RPBE predicts that a near-interface Si dangling bond with three C back-bonds at nitrided SiO<sub>2</sub> on polar-face 4H-SiC (0.7 Å into the 4H-SiC from interface 1, the Si face, (0001), of 4H-SiC against nitrided SiO2, total charge 0, reaction: Si-H → bare Si + H in a nearby bond) (remark: one path at one site in one model; the bonds that change differ from those named; the same calculation in HSE06 missed its lab check) has a barrier for the forward reaction of 4.22 eV, a reverse reaction barrier of 0.41 eV and an energy of the final state relative to the initial state of 3.82 eV.